With vdW-DF, we obtain for Zn incorporated on the In sublattice in wolframite InTaO4 (1 in 4) (remark: doubtful: it includes the strain energy of another functional's geometry) a substitution energy of 2.0 eV.
With DFT-r2SCAN, we obtain for Mn substituting for Cu in TiCu3 (P63/mmc) (1 in 18) a substitution energy of 0.1 eV.
Calculations on vanadium incorporated on the Mn sublattice in Na2MnTeO6 (#146) (1 in 4) with DFT-HSE06 (remark: doubtful: it includes the strain energy of another functional's geometry) yield a substitution energy of -2.9 eV.
Calculations on Lu incorporated on the Sc sublattice in LaScTiIr2 (#119) (1 in 5) with DFT-PBEsol yield a substitution energy of 0.4 eV.
Calculations on Ta incorporated on the Mo sublattice in V2MoAl (#131) (1 in 8) with DFT-PBEsol yield a substitution energy of 0.4 eV.
Calculations on Fe incorporated on the Ru sublattice in TiTa3RuCo7 (#160) (1 in 4) with DFT-r2SCAN (remark: doubtful) yield a substitution energy of 0.4 eV.
Calculations on Sn incorporated on the Zn sublattice in Zn2SiO4 (#122) (1 in 8) with SevenNet-l3i5 (machine-learned potential) yield a substitution energy of 1.6 eV.
With BLYP, we obtain for Ir incorporated on the Al sublattice in delafossite CuAlO2 (#166) (1 in 7) (remark: doubtful: it includes the strain energy of another functional's geometry) a substitution energy of 6.9 eV.
Calculations on Cd incorporated on the Al sublattice in MoSi2-type Au2Al (1 in 16) with DFT-r2SCAN yield a substitution energy of 0.7 eV.
Calculations on Al incorporated on the Zn sublattice (site 2 of 3) in CaMg2Zn9 (#12) (1 in 27) with PET-OMAD-S (machine-learned potential) yield a substitution energy of 0.2 eV.
Calculations on Sb incorporated on the Ge sublattice in GaGe2Bi (#122) (1 in 16) with DFT-r2SCAN yield a substitution energy of 0.1 eV.
Calculations on Ga substituting for As in Sc4AsS4 (I4/m) (1 in 4) with PET-MAD-S 1.6 (machine-learned potential) yield a substitution energy of 2.5 eV.
With DFT-r2SCAN, we obtain for La incorporated on the Y sublattice (site 3 of 3) in Y5ScN6 (#12) (1 in 15) a substitution energy of 1.6 eV.
Calculations on Nb substituting for Mo (site 2 of 2) in Mo2Ru3Co3 (P-6m2) (1 in 6) with DFT-HSE06 yield a substitution energy of -0.6 eV.
Calculations on Ge incorporated on the Ga sublattice in Ga2Al (#123) (1 in 36) with DFT-PBEsol yield a substitution energy of 0.2 eV.
Calculations on Cd incorporated on the Mg sublattice (site 1 of 3) in Mg3Zr2Ga3 (#47) (1 in 12) with AM05 (remark: doubtful: it includes the strain energy of another functional's geometry) yield a substitution energy of -0.2 eV.
With DFT-PBEsol, we obtain for Be incorporated on the Sn sublattice in Ti3Sn (#221) (1 in 8) a substitution energy of 1.3 eV.
Calculations on Ge incorporated on the As sublattice (next to 2 As and 8 V) in V5As3 (#15) (1 in 12) with DFT-HSE06 yield a substitution energy of -0.3 eV.
With DFT-PBEsol, we obtain for S incorporated on the O sublattice in Rb2IrO2F4 (#12) (1 in 8) a substitution energy of 2.0 eV.
Calculations on Sn incorporated on the In sublattice in Pd5InSe (#123) (1 in 4) with DFT-r2SCAN yield a substitution energy of 0.3 eV.
With mBEEF, we obtain for Sr incorporated on the Ba sublattice in C14 Laves phase BaMg2 (1 in 12) (remark: doubtful: it includes the strain energy of another functional's geometry) a substitution energy of 0.0 eV.
With DFT-HSE06, we obtain for Na substituting for Pt (site 3 of 3) in Pt3Al (P4/mbm) (1 in 24) (remark: doubtful: a label or description may not fit the structure that was computed) a substitution energy of 1.1 eV.
With DFT-r2SCAN, we obtain for Ir substituting for Ca in CaV2O5 (P21/m) (1 in 4) a substitution energy of 8.6 eV.
With DFT-PBEsol, we obtain for Sc substituting for Cd in stannite Cu2CdSiTe4 (I-42m) (1 in 4) (remark: doubtful) a substitution energy of -0.7 eV.
With DFT-r2SCAN, we obtain for As incorporated on the Se sublattice (site 2 of 2) in MgZnSe2 (#26) (1 in 16) a substitution energy of 2.6 eV.
With DFT-r2SCAN, we obtain for Ge incorporated on the Al sublattice in Sr3AlO4F (#140) (1 in 4) (remark: doubtful: two programs disagree under PBEsol) a substitution energy of 5.9 eV.
Calculations on Ge incorporated on the Ga sublattice in V3GaC2 (#194) (1 in 8) with DFT-r2SCAN yield a substitution energy of 0.3 eV.
With DFT-PBEsol, we obtain for Se incorporated on the N sublattice (site 5 of 7) in InGa2Al4N7 (#160) (1 in 21) a substitution energy of 3.5 eV.
Calculations on Zn incorporated on the Al sublattice in In3AlAsSb3 (#156) (1 in 4) with DFT (LDA) (remark: doubtful: it includes the strain energy of another functional's geometry) yield a substitution energy of 0.5 eV.
Calculations on Mg substituting for In in Au2InAl3 (P-4m2) (1 in 4) with r²SCAN+D3(BJ) (remark: doubtful: it includes the strain energy of another functional's geometry) yield a substitution energy of -0.5 eV.
With r²SCAN+rVV10, we obtain for Bi substituting for S (site 7 of 7) in W3SnS7Se (P3m1) (1 in 21) a substitution energy of 2.9 eV.
With DFT-HSE06, we obtain for Sc substituting for Mg in MgSiO3 post-perovskite (Cmcm) (1 in 6) a substitution energy of 0.4 eV.